DFT results

cubic yttrium oxide (space group Ia-3), aluminum-vacancy pair (Al_Y–V_O), charge +1, spin 1/2, on the Y site with 6 O at a mean 2.28 Å, about C1 symmetry, nucleus: Y with 5 O at 2.20 to 2.39 Å, 4.04 Å from the atom with the most spin by PBEsol on HSE06 geometries (remark: hardly checked against measurements for such a metal; the orbital term is left out, and may be large; the isotropic part lacks core polarization) => isotropic ⁸⁹Y hyperfine coupling a -68.3 MHz, axial ⁸⁹Y hyperfine coupling b (A∥ = a + 2b) -4.91 MHz
ZrSiO4 (zirconium silicate) (space group I4_1/amd), yttrium-vacancy pair (Y_Zr–V_O), charge 0, spin 1/2, about Cs symmetry, nucleus: Y with 7 O at 2.17 to 2.37 Å, part of the defect, 3.7 Å from the atom with the most spin by HSE (remark: this charge is never the stable one; the isotropic part lacks core polarization) => isotropic ⁸⁹Y hyperfine coupling a -9.55 MHz, axial ⁸⁹Y hyperfine coupling b (A∥ = a + 2b) -2.20 MHz
HfZrO4 (HZO) (space group Pc), carbon-yttrium pair (C_O–Y_Zr), polar orthorhombic phase, Hf and Zr in alternate (001) planes, charge 0, spin 1/2, on the O site with 2 Hf and 1 Zr at a mean 2.11 Å, about C1 symmetry, nucleus: Y with 7 O at 2.16 to 2.99 Å and 1 C at 2.52 Å, part of the defect, 2.52 Å from the atom with the most spin by HSE (remark: this charge is never the stable one; the isotropic part lacks core polarization) => isotropic ⁸⁹Y hyperfine coupling a -39.0 MHz, axial ⁸⁹Y hyperfine coupling b (A∥ = a + 2b) -4.50 MHz
α-Al2O3 (space group R-3c), Y on Al's site next to Zr on Al's site, charge 0, spin 1/2, about C3 symmetry, nucleus: Y with 6 O at 2.08 to 2.28 Å, part of the defect, 2.86 Å from the atom with the most spin by DD-PBE0 on HSE06 geometries (remark: hardly checked against measurements for such a metal; the isotropic part lacks core polarization) => isotropic ⁸⁹Y hyperfine coupling a -5.30 MHz, axial ⁸⁹Y hyperfine coupling b (A∥ = a + 2b) -0.85 MHz
monoclinic HfO2 (space group P21/c), Y on Hf's site next to interstitial H, charge -1, spin 1/2, about C1 symmetry, nucleus: Y with 7 O at 2.15 to 2.35 Å and 1 H at 2.73 Å, part of the defect, 4.23 Å from the atom with the most spin by r2SCAN on HSE06 geometries (remark: hardly checked against measurements for such a metal; this charge is never the stable one; the isotropic part lacks core polarization) => isotropic ⁸⁹Y hyperfine coupling a 0.03 MHz, axial ⁸⁹Y hyperfine coupling b (A∥ = a + 2b) -0.03 MHz
hexagonal lanthanum oxide, yttrium substitutional on lanthanum (Y_La), charge -1, spin 1/2, about Cs symmetry, nucleus: Y with 7 O at 2.22 to 2.95 Å, part of the defect, 5.22 Å from the atom with the most spin by r2SCAN on HSE06 geometries (remark: hardly checked against measurements for such a metal; the defect's images may have set the spin's place; the isotropic part lacks core polarization) => isotropic ⁸⁹Y hyperfine coupling a 3.09 MHz, axial ⁸⁹Y hyperfine coupling b (A∥ = a + 2b) -0.79 MHz
monoclinic zirconia, carbon-yttrium pair (C_O–Y_Zr), charge 0, spin 1/2, on the O site with 3 Zr at a mean 2.09 Å, about C1 symmetry, nucleus: Y with 6 O at 2.17 to 2.36 Å and 1 C at 2.87 Å, part of the defect, 2.87 Å from the atom with the most spin by HSE (remark: the isotropic part lacks core polarization) => isotropic ⁸⁹Y hyperfine coupling a 1.59 MHz, axial ⁸⁹Y hyperfine coupling b (A∥ = a + 2b) -0.19 MHz